First-principles data

| Compound | Case | Functional | Remark | Smallest bond length d(N–N) [Å] | Longest N–N bond length [Å] | Interatomic distance of the N-Zr bond (adsorbate to substrate) [Å] | z − z(top heavy atom of the adsorbate-free surface) [Å] |
|---|---|---|---|---|---|---|---|
| hydroxyl-covered monoclinic ZrO2(-111) with a bridging OH density of 4.5 × 10¹⁴ cm⁻² | N atom (in C6H4N3; bonded to 2 N, and to Zr of the surface) of reacted benzotriazole (split into C6H4N3 (on Zr) and H (on O)), coverage 0.75 per nm² | r²SCAN+rVV10 | other products may be lower | 1.32 | 1.34 | 2.41 | 0.5 |